First-principles data

When MgIrSn (F-43m, cubic) is calculated with GGA-PBEsol, the energy of formation is -0.32 eV/atom. We ran r2SCAN+rVV10 on NaBaAu2Sb2 (P-3m1, trigonal) and found that its energy of formation is -0.69 eV/atom. When CdSb7As (P3m1, trigonal) is calculated with GGA-PBEsol, the energy of formation is 0.04 eV/atom. When Ba3InN (C2/m, monoclinic) is calculated with r²SCAN, the energy of formation is -0.60 eV/atom.